Formula; Symmetry; System; Theory; Result
O4 Si1 Ti1; #113; (100) surface plane, 6.6 Å film; HSE; "nearest-neighbor distance averaged over all atoms 1.755 Å; slab thickness d between the centres of the outermost atoms 6.197 Å; shortest interatomic distance 1.700 Å"
Mg4 S1 Te3; #8; -; LAK; "direction-averaged hole mass m_h (harmonic mean) 0.572 m_0; alloy formation enthalpy from the P63mc parent compounds MgTe and MgS 51.35 meV atom⁻¹"